Computed values

At the r2SCAN level, La3Pt3InGaSn in Pm shows a mean distance from Sn to its 12 nearest neighbours of 3.213 Å and a mean distance from Ga to its 12 nearest neighbours of 3.145 Å. According to r2SCAN, Pd$_6$Cu$_6$InSn$_2$ in C2/m has a mean distance from Sn to its 12 nearest neighbours of 2.766 Å and a mean distance from In to its 12 nearest neighbours of 2.772 Å. According to r2SCAN, Ti$_2$GaSnGe$_2$ in P1 has a mean distance from Sn to its 12 nearest neighbours of 2.955 Å.